First-principles data

Pt5Ni3Cu8 (C2/m), Au substituting for Pt (site 1 of 3), 1 in 15; optB88-vdW (remark: doubtful: it includes the strain energy of another functional's geometry); energy of substitution 0.38 eV
Ni3Sn-type Ni3In, Pt(Ni), 1-in-18 replacement; r2SCAN+rVV10 (remark: doubtful: it includes the strain energy of another functional's geometry); energy of substitution -0.54 eV
tetragonal TiAgZn6 (P4/mmm, tetragonal), Mg(Ti), 1-in-4 replacement; PBEsol; energy of substitution 0.98 eV
cubic KTaO3 (potassium tantalum oxide) (Pm-3m, cubic), Pt(Ta), 1-in-7 replacement; PET-OMat-S (machine-learned potential); energy of substitution 9.66 eV
cubic Cr (elemental chromium) (Pm-3n, cubic), Pb(Cr) (14-fold site), 1-in-32 replacement; MS-PBEl (remark: doubtful: it includes the strain energy of another functional's geometry); energy of substitution 3.37 eV
cryolite-type sodium hexafluoroscandate, Se(F) (site 1 of 3), 1-in-24 replacement; HSE06; energy of substitution 6.27 eV
L12 NbRu3 (Pm-3m), Cd substituting for Nb, 1 in 8; PBEsol (remark: doubtful); energy of substitution 2.86 eV
monoclinic HfZrSeTe3 (Cm, monoclinic), As(Te) (site 2 of 3), 1-in-18 replacement; rVV10; energy of substitution 0.64 eV
trigonal CoAl6Si2 (P31m, trigonal), In(Si), 1-in-12 replacement; BLYP (remark: doubtful: it includes the strain energy of another functional's geometry); energy of substitution 0.59 eV
PbB2ZrO6 (R-3), Bi substituting for Pb, 1 in 7; PBEsol; energy of substitution 2.52 eV
Ga7Al3 (P-1), Ge substituting for Ga (site 4 of 4), 1 in 28; SevenNet-0 (machine-learned potential); energy of substitution 0.25 eV
TiV5W2 (I4/mmm), Hf substituting for Ti, 1 in 4; HSE06; energy of substitution 0.83 eV